First-principles data

a-InGaZnO4 model prepared by cooling at 3 K/ps, metal atom (of those within 4 Å) whose 1s level changes most at an O vacancy (charge +2) by r2SCAN ΔSCF (remark: not checked against measurements; a learned potential made the glass; some sites aren't minima in HSE06; most sites include a lasting rearrangement of the glass) => scatter (1σ) of the core-level Ga 2p binding-energy shift (over 11 sites where that is Ga) 0.56 eV